{"formula": "gas-phase reaction between SiBr4 and SiF2 yielding the insertion product SiBr3SiBrF2", "xc": "CCSD(T)//ωB97X-D3(BJ)", "remark": "the same calculation in ωB97M-V missed its lab check on activation energies; its basis overbinds saddles with such heavy atoms, so the barrier is probably too low", "activation enthalpy at 298 K (from separated reactants, singlet path) [kJ/mol]": 66.1}
{"formula": "a-InGaZnO4 surface at a coverage of 6.9 OH/nm²", "case": "band of the O-H stretch of hydrogen-bonded OH bonded to Al and In (one mode per cell) at the reacting site after the step O-AlCl2* + H2O → O-AlCl(OH)* + HCl (earlier: AlCl3 monomer binds at O-H and loses Cl as HCl), 1.2 nm² cell", "xc": "r²SCAN+rVV10", "remark": "such values missed their lab check in r2SCAN+rVV10; one small patch, and a learned potential made the glass; noisy force constants; the product may have lower forms; rough for a hydrogen-bonded group", "anharmonic wavenumber (Morse estimate) [cm-1]": 3052}
{"formula": "antipolar o-Hf0.5Zr0.5O2 (Pbca) with 3.12% Zn cation substitution compensated by 1.56% vacancies on the O sublattice", "case": "clamped to the polar phase's (111) plane at 0% biaxial strain, in its own lowest orientation, one quasi-random Zr16Hf15ZnO63 cell", "xc": "GGA-PBEsol", "remark": "not checked against measurements", "energy relative to the polar Pca21 film [meV per formula unit]": -8.0}
{"formula": "amorphous SiO2 on amorphous InGaZnO4 (model 2)", "case": "Si atom (bonded to 4 O at 1.58 to 1.79 Å; 5.2 Å from the defect's centre; 4.5 Å into the amorphous SiO2 from the interface) at an O vacancy with added 2 H (charge +4; 0.2 Å into the amorphous SiO2 from the interface) in a stack", "xc": "HSE06 hybrid DFT", "remark": "one small model of the interface; atoms move off their sites; the passivant doesn't stay bonded at the defect", "intrinsic-atomic-orbital (IAO) charge of Si (ground state) [e]": 1.86}
{"formula": "La2Hf2O7 in non-crystalline form", "case": "reaction La-O + H2O → La-OH + H-O of one molecule with one La-O bond, at one 2.5 Å bond picked for a low product, with the attacked La bonded to 7 O, and the leaving O to 2 Hf and 1 La at angles of 105° and 108° to the bond", "xc": "r²SCAN+rVV10", "remark": "this method missed its lab check on reaction energies; a learned potential made the glass; other bonds change too; the search is unsure in glasses with a metal; the attacked bond doesn't fully break; the energy may include a settling of the glass", "free energy of reaction (each gas at 1 bar, 25 °C) [eV]": -1.27, "free energy of reaction (each gas at 1 bar, 400 °C) [eV]": -0.61, "free energy of reaction (each gas at 1 bar, 900 °C) [eV]": 0.23}
{"formula": "C on O's site with added H near the interface of amorphous HfO2 on amorphous In3GaZn2O8", "case": "6.4 Å into the amorphous In3GaZn2O8 from interface 2", "xc": "HSE06 hybrid DFT", "remark": "one site in one model; includes a wider rearrangement of the stack; the passivant doesn't stay bonded at the defect; binding against interstitial H probably comes from the glass's unlike sites, not an attraction; not checked against measurements", "binding energy (positive if bound) relative to interstitial H 6.3 Å into the amorphous In3GaZn2O8 (Fermi level at mid-gap of amorphous In3GaZn2O8) [eV]": 0.46}
{"formula": "the reaction HCHO* → CH2* + O* on Si-terminated HfSi(210) (axes b < c < a)", "xc": "r²SCAN+rVV10//rev-vdW-DF2", "remark": "not checked against measurements", "reaction energy (each species adsorbed separately) [eV]": -1.75}
{"formula": "4H-SiC", "sg": "P63mc", "case": "vanadium (V, which isn't a vacancy) on Si's site next to a vacancy of C, in its lowest form at each charge", "xc": "HSEsol", "remark": "the spin is unsure; not checked against measurements", "relaxation volume (charge 0) [Å³]": -1.4, "slope of the formation energy with tensile biaxial strain in the (001) plane (charge 0) [meV/%]": -68, "slope of the formation energy with tensile strain under uniaxial stress along [100] (charge 0, minimum over orientations) [meV/%]": -61, "slope of the formation energy with tensile strain under uniaxial stress along [100] (charge 0, maximum over orientations) [meV/%]": 41}
{"formula": "amorphous In-Ga-Zn oxide (In:Ga:Zn = 5:1:6)", "case": "O atom (bonded to 1 In and 3 Zn; 3.66 Å from the defect) at interstitial H (charge -1; as a hydroxyl; nearest metals Zn at 2.6 Å, In at 2.7 Å, Ga at 2.8 Å, Zn at 2.8 Å and In at 2.8 Å)", "xc": "HSE06 on r²SCAN geometries", "remark": "such values missed their lab check; a learned potential made the glass; it may ionize in a larger cell; metals trap two of the electrons, and in HSE06 such forms are almost never as stable as charge +1", "quadrupole coupling C_Q of ¹⁷O [MHz]": 3.73}
{"formula": "Si(100) 2×1 with both atoms of every dimer bearing one Br, and F in place of 3.4 Br per nm²", "case": "removal of one surface atom as SiF4(g), 1.18 nm² cell", "xc": "RPBE//r²SCAN+rVV10", "remark": "not checked against measurements; an upper bound", "removal energy (at the easiest site found, with any ligands taken from the surface) [eV]": 3.91}
{"formula": "interstitial H near the interface of amorphous SiO2 on β-Ga2O3(-201)", "case": "1.6 Å into the amorphous SiO2 from interface 2, bonded to 1 O at charge +1, bonded to 1 Ga at charge -1", "xc": "TASK", "remark": "one site in one model; its depth differs with its charge; the same calculation in HSE06 missed its lab check", "transition level above valence band of β-Ga2O3 (+1/-1) [eV]": 3.33}
{"formula": "GaAs", "sg": "F-43m", "case": "Fe on Ga's site at the As core of the Frank partial of vacancy type, Burgers vector 1/3⟨111⟩, line along ⟨110⟩, fault plane (111), lowest core structure found, one defect per 16.0 Å of line", "xc": "r2SCAN meta-GGA", "remark": "this method missed its lab check in Si; includes the potential of a charged line, which depends on the cell", "binding energy to the dislocation (positive if they attract, Fermi level 0.09 eV above the valence band) [eV]": 0.76, "binding energy to the dislocation (positive if they attract, Fermi level 0.85 eV above the valence band) [eV]": 0.54}